DFT results

Sc3SiS2 (Immm), neutral hydrogen in an interstitial position (H(i)), 30-atom supercell, referenced to the pure elements by WC (remark: doubtful: it includes the strain energy of another functional's geometry) => formation enthalpy 0.2 eV
Ni2NpSi2 (I4/mmm), neutral silicon vacancy defect (VSi), 40-atom supercell, referenced to the pure elements by SevenNet-l3i5 (machine-learned potential) => formation enthalpy 1.5 eV
Ge6SSe4Te (P1), neutral Se-on-Ge antisite (site 6 of 6), 24-atom cell, from the pure elements by GGA-PBEsol => formation enthalpy 1.4 eV
GaPd14Cr (P4/mmm), neutral chromium antisite on the palladium site (CrPd) (site 2 of 5), 32-atom supercell, referenced to the pure elements by PET-OMat-S (machine-learned potential) => formation enthalpy 0.0 eV
Zn6STe5 (Pm), neutral S-on-Te antisite (site 1 of 5), 24-atom cell, from the pure elements by GGA-PBEsol => formation enthalpy -0.5 eV
Rh3Ti5 (Im-3m), neutral rhodium vacancy defect (VRh), 32-atom supercell, Rh-rich conditions by r2SCAN meta-GGA => formation enthalpy 2.9 eV
Pd4Yb3 (R-3), neutral palladium vacancy defect (VPd) (site 1 of 3), 28-atom supercell, Pd-rich conditions by SCAN+rVV10 (remark: doubtful: it includes the strain energy of another functional's geometry) => formation enthalpy 1.5 eV
In4CuAu (P4/mmm), neutral gold antisite on the copper site (AuCu), 24-atom supercell, referenced to the pure elements by r2SCAN meta-GGA => formation enthalpy -0.7 eV
Ag3AsSe4 (P-43m), neutral silver antisite on the arsenic site (AgAs), 32-atom supercell, referenced to the pure elements by SevenNet-0 (machine-learned potential) => formation enthalpy 1.5 eV
MoNbZr (Imma), neutral molybdenum antisite on the zirconium site (MoZr), 36-atom supercell, referenced to the pure elements by vdW-DF2 (remark: doubtful: it includes the strain energy of another functional's geometry) => formation enthalpy 0.6 eV
ReK3C4N4O2 (P-1), neutral carbon vacancy defect (VC) (site 2 of 2), 28-atom supercell, referenced to the pure elements by HSE06 hybrid DFT => formation enthalpy 1.7 eV
Ir5Ru (Cmmm), neutral ruthenium vacancy defect (VRu), 36-atom supercell, Ru-rich conditions by GGA-PBEsol (remark: doubtful) => formation enthalpy 2.5 eV
Zn3HgSTe3 (Amm2), neutral zinc antisite on the mercury site (ZnHg), 32-atom supercell, referenced to the pure elements by PBEsol+D3(BJ) (remark: doubtful: it includes the strain energy of another functional's geometry) => formation enthalpy -0.4 eV
NiTiSi (P-62m), neutral nickel vacancy defect (VNi), 27-atom supercell, referenced to the pure elements by HSE06 hybrid DFT (remark: doubtful: it includes the strain energy of another functional's geometry) => formation enthalpy 2.7 eV
Rh2Mg2Sr (I4/mmm), neutral hydrogen in an interstitial position (H(i)), 25-atom supercell, referenced to the pure elements by GGA-PBEsol => formation enthalpy -0.6 eV
TiBaO3 (Pm), neutral oxygen vacancy defect (VO) (next to 2 Ti), 30-atom supercell, referenced to the pure elements by WC (remark: doubtful: it includes the strain energy of another functional's geometry) => formation enthalpy 5.7 eV